r²SCAN predicts that Heusler InAu₂La has an E_form of -0.76 eV per atom. r²SCAN+rVV10 gives Al₂LaSi₂ (P3̄m1) an E_form of -0.46 eV per atom. r²SCAN+rVV10 predicts that RbI₂Br (Pnma) has an E_form of -1.01 eV per atom. PBEsol predicts that Cd₂K (Fd3̄m) has an E_form of -0.05 eV per atom.